Within HSE06, wurtzite Al0.75Sc0.25N carrying Hf on the cation sublattice at 8.33% site occupancy and C on the anion sublattice at 8.33% site occupancy (zero stress, single Al32Sc12Hf4C4N44 SQS, monodomain state) (remark: not checked against measurements) is found to have an elastic constant C11 of 312 GPa, an elastic constant C12 of 156 GPa, an elastic constant C13 of 130 GPa, an elastic constant C33 of 225 GPa and an elastic constant C44 of 110 GPa. Within r2SCAN+rVV10, Pca2₁ HfO2 with 6.25% Al on cation sites, compensated by vacancies on 1.56% of O sites ((001) thin film under +2% epitaxial strain, equal biaxial, one Hf30Al2O63 SQS supercell, single-domain, Cartesian 1 along the longest lattice vector of the polar cell, 3 along +P with fluorite as the zero of polarization) (remark: not checked against measurements) is found to have an elastic constant C11 of 228 GPa, an elastic constant C22 of 365 GPa, an elastic constant C33 of 372 GPa, an elastic constant C23 of 118 GPa, an elastic constant C13 of 71 GPa and an elastic constant C12 of 66 GPa.